DFT results

DFT (r2SCAN) run on TiSi2C3 in P63mc, +1% [0001] uniaxial strain finished: average Poisson strain = -0.160 %
DFT (r2SCAN) run on Cs2TeCl4I2 in I4/mmm, at 1.5 GPa finished: lattice parameter along the a axis = 7.825 Å, c-axis length = 10.10 Å, D_calc = 4.238 g/cm³, average distance from each atom to its closest neighbor = 2.898 Å, shortest center-to-vertex distance in the I coordination polyhedron = 2.916 Å, distance from iodine to the furthest atom in its first coordination sphere = 2.916 Å
DFT (r2SCAN) run on Al3Ga2P3As2 in R3m, biaxially strained by -1% in the (0001) plane (remark: without LO-TO splitting) finished: ω_max(Γ) = 459 1/cm
r²SCAN+D3(BJ) run on In4Se3S in R3m, +1% [11-20] uniaxial strain, lateral dimensions fixed (remark: without LO-TO splitting) finished: ω_max(Γ) = 264 1/cm
PET-MAD-S 1.6 (machine-learned potential) run on AuPtRhLu in Pmmm finished: bulk modulus K = 162 GPa
SOGGA run on HfPd in P21/m finished: V/N = 17.8 Å^3/atom
GW (G₀W₀@HSE06) run on titanium orthosilicate in P63mc finished: computed E_g = 7.68 eV
DFT (r2SCAN) run on CdMnTe2 in P-4m2 finished: net magnetic moment μ = 1.25 μB per atom